Computed values

## Nb2RhCo (space group P4/mmm), (110) surface, 7.9 Å film
r2SCAN+rVV10 results
calculated energy band gap: 0.0 eV

## Ga₃In₃SeTe₅ (space group Cm), 2D sheet, thickness of 2 layers
r2SCAN+D4 results
remark: doubtful
CBM depth below vacuum: 3.7 eV

## YAB (Al₃YB₄O₁₂) (space group R32), In substitutional on B (site 1 of 2), site fraction 1/8
HSE06 hybrid DFT results
lattice constant a: 9.486 angstrom
c-axis length: 7.270 angstrom
⟨dNN⟩ (dopant site, 3-fold coordination): 1.952 angstrom
lattice volume change on a per-atom basis: 5.200 %

## Sr-Au-Bi compound Sr₄Au₃Bi (space group I4/mmm), neutral Bi-on-Sr antisite defect, 32 atoms per supercell
r2SCAN meta-GGA results
density of electronic states g(E) within roughly 0.4 eV on either side of the Fermi level: 0.404 states/eV per atom

## Gd-Ag-Zn compound Gd₂AgZn (space group P4/mmm), (110) slab, 5.1 Å slab
r2SCAN+SOC results
work function φ: 3.3 eV

## hafnium nitride (HfN) (space group P6₃/mmc), Se substitutional on N, site fraction 1/24
MACE-MPA-0 (machine-learned potential) results
substitution energy: 4.5 eV

## ordered CuGaSe₁.₅Te₀.₅ (space group C2), Zn substitutional on Ga, site fraction 1/8
HSE06 hybrid DFT results
calculated widest gap in the density of states around EF: 1.304 eV
calculated E_gap (HOMO-LUMO): 0.000 eV

## ordered Zr₀.₅Ti₀.₅SnSe₄ (space group P2)
rev-vdW-DF2 results
density of electronic states g(E) within roughly 0.4 eV on either side of the Fermi level: 0.290 states/eV per atom
ΔE_mix vs. P2/m ZrSn₃Se₈ and P2/m ZrTi₃Se₈: 18.43 meV/atom

## Y-Au-Al compound YAu₂Al₂ (space group I4/mmm)
DFT (PBEsol) results
formation energy from the elements: -0.7 eV per atom

## Hf-Ag-Zn compound Hf₂AgZn₂ (space group P4/mbm), (100) slab, 10.0 Å slab
HSE06 hybrid DFT results
density of electronic states g(E) within roughly 0.2 eV on either side of the Fermi level: 0.518 states/eV per atom

## scandium nickel silicide (ScNi₆Si₆) (space group P-31m), Co substitutional on Ni, site fraction 1/18
DFT (PBEsol) results
density of electronic states g(E) within roughly 0.4 eV on either side of the Fermi level: 0.553 states/eV per atom

## C15 V₂Ta (space group Fd-3m), Nb substitutional on Ta, site fraction 1/8
optPBE-vdW results
substitution energy: 0.2 eV

## Mg3Si2 (space group P4/mbm)
HSE06 hybrid DFT results
density of electronic states g(E) within roughly 0.4 eV on either side of the Fermi level: 0.215 states/eV per atom

## niobium iron telluride (NbFe₂Te₃) (space group P2₁/m), 2D sheet, thickness of 2 layers
r2SCAN+rVV10 results
net magnetic moment μ: 0.8 Bohr magnetons per atom

## PdCo2NiGe2 (space group P3m1)
DFT (PBEsol) results
lowest q = 0 optical phonon frequency ν_opt (minus sign if imaginary): 116.5 cm⁻¹

## Ti-Ta-Rh compound Ti₂TaRh₃ (space group P4/mmm), (110) slab, 4.1 Å slab
DFT (PBEsol) results
work function φ: 4.3 eV